Computed values

BiCaK [#129] / DFT (LDA) / lowest ω_opt(Γ) (< 0 if imaginary): 57.20 cm^-1